At the r2SCAN+rVV10 level, Mn2TiTe6 (manganese titanium telluride) (C2/m, #12) shows a rms displacement at 298 K (Mn, a) of 0.120 Å, a rms displacement at 298 K (Mn, b) of 0.116 Å, a rms displacement at 298 K (Mn, c) of 0.124 Å, a rms displacement at 298 K (Ti, a) of 0.147 Å, a rms displacement at 298 K (Ti, b) of 0.121 Å and a rms displacement at 298 K (Ti, c) of 0.156 Å.
At the r2SCAN+rVV10 level, As2O2Cl6 (P21/c) shows a rms displacement at 298 K (As, a) of 0.131 Å, a rms displacement at 298 K (As, b) of 0.148 Å, a rms displacement at 298 K (As, c) of 0.141 Å, a rms displacement at 298 K (O, a) of 0.143 Å, a rms displacement at 298 K (O, b) of 0.140 Å and a rms displacement at 298 K (O, c) of 0.177 Å.
At the r2SCAN level, Rb3AuGe4 (rubidium gold germanide) (Pmmn, #59) shows a rms displacement at 298 K (Rb, a) of 0.182 Å, a rms displacement at 298 K (Rb, b) of 0.225 Å, a rms displacement at 298 K (Rb, c) of 0.181 Å, a rms displacement at 298 K (Au, a) of 0.156 Å, a rms displacement at 298 K (Au, b) of 0.147 Å and a rms displacement at 298 K (Au, c) of 0.109 Å.
According to r2SCAN, VRhAs (Pnma) has a rms displacement at 298 K (V, a) of 0.072 Å, a rms displacement at 298 K (V, b) of 0.073 Å, a rms displacement at 298 K (V, c) of 0.071 Å, a rms displacement at 298 K (Rh, a) of 0.063 Å, a rms displacement at 298 K (Rh, b) of 0.062 Å and a rms displacement at 298 K (Rh, c) of 0.064 Å.
According to r2SCAN, BaO10Si3Y2 (P21/m, #11) has a rms displacement at 298 K (Ba, a) of 0.090 Å, a rms displacement at 298 K (Ba, b) of 0.101 Å, a rms displacement at 298 K (Ba, c) of 0.084 Å, a rms displacement at 298 K (Y, a) of 0.078 Å, a rms displacement at 298 K (Y, b) of 0.074 Å and a rms displacement at 298 K (Y, c) of 0.069 Å.
According to r2SCAN, CuInO5P (Pnma, #62) has a rms displacement at 298 K (P, a) of 0.074 Å, a rms displacement at 298 K (P, b) of 0.069 Å, a rms displacement at 298 K (P, c) of 0.061 Å, a rms displacement at 298 K (O, a) of 0.101 Å, a rms displacement at 298 K (O, b) of 0.107 Å and a rms displacement at 298 K (O, c) of 0.083 Å.
According to r2SCAN, C3LiN3O3Sr (C2/c, #15) has a rms displacement at 298 K (N, a) of 0.085 Å, a rms displacement at 298 K (N, b) of 0.082 Å and a rms displacement at 298 K (N, c) of 0.122 Å.
At the r2SCAN+rVV10 level, BaY2Se4 (barium yttrium selenide) (Pnma, #62) shows a rms displacement at 298 K (Ba, a) of 0.101 Å, a rms displacement at 298 K (Ba, b) of 0.091 Å, a rms displacement at 298 K (Ba, c) of 0.102 Å, a rms displacement at 298 K (Y, a) of 0.096 Å, a rms displacement at 298 K (Y, b) of 0.086 Å and a rms displacement at 298 K (Y, c) of 0.090 Å.
According to r2SCAN, Ba4AgAuO6 (barium silver gold oxide) (Cmcm, #63) has a rms displacement at 298 K (Au, a) of 0.068 Å, a rms displacement at 298 K (Au, b) of 0.079 Å, a rms displacement at 298 K (Au, c) of 0.078 Å, a rms displacement at 298 K (O, a) of 0.088 Å, a rms displacement at 298 K (O, b) of 0.109 Å and a rms displacement at 298 K (O, c) of 0.115 Å.
At the r2SCAN level, K5Hf2F13 (potassium hafnium fluoride) (C2/m, #12) shows a rms displacement at 298 K (K, a) of 0.138 Å, a rms displacement at 298 K (K, b) of 0.124 Å, a rms displacement at 298 K (K, c) of 0.130 Å, a rms displacement at 298 K (Hf, a) of 0.100 Å, a rms displacement at 298 K (Hf, b) of 0.097 Å and a rms displacement at 298 K (Hf, c) of 0.093 Å.
According to r2SCAN+U, SrV6O11 (strontium vanadium oxide) (Cc, #9) has a rms displacement at 298 K (O, a) of 0.075 Å, a rms displacement at 298 K (O, b) of 0.076 Å and a rms displacement at 298 K (O, c) of 0.074 Å.
At the r2SCAN level, Ca3YRhO6 (R-3c) shows a rms displacement at 298 K (Ca, c) of 0.080 Å, a rms displacement at 298 K (Ca, perpendicular to c) of 0.082 Å, a rms displacement at 298 K (Y, c) of 0.057 Å, a rms displacement at 298 K (Y, perpendicular to c) of 0.071 Å, a rms displacement at 298 K (Rh, c) of 0.051 Å and a rms displacement at 298 K (Rh, perpendicular to c) of 0.059 Å.